Zr$_2$Sn [P6$_3$/mmc, hexagonal] was studied in r2SCAN, where its formation energy equals -0.54 eV per atom.